First-principles data

| Crystal | Symmetry | Case | Theory | Theoretical band gap [eV] |
|---|---|---|---|---|
| USbAsO6 | Cm | 1 + 1 superlattice | rVV10 | 1.50 |